chromium titanium tantalum oxide (CrTiTaO6) in P42nm, tetragonal, gap: HSE06, wavelength: 285, period: 78, width: 23, height: 117 / r2SCAN with the gap of HSE06, with independent particles / n (film, λ = 285 nm): 2.68 / imaginary refractive index k of the film at 285 nm: 0.50